First-principles data

monoclinic HfO2, hydrogen interstitial defect complexed with a hydrogen interstitial defect (H_{i}–H_{i}), spin magnetic moments of 1 and 0 μB in charge states +1 and 0, respectively, metastable in charge state +1 | DD-r2SCAN (remark: one charge is never the lowest (negative U); one vibration describes it poorly; such values missed their lab check) | effective phonon energy ħΩ in charge state +1, along the +1/0 configuration coordinate: 92 meV | Huang–Rhys factor S for relaxation in charge state 0 from the geometry of charge state +1: 51 | effective phonon energy ħΩ in charge state 0, along the +1/0 configuration coordinate: 92 meV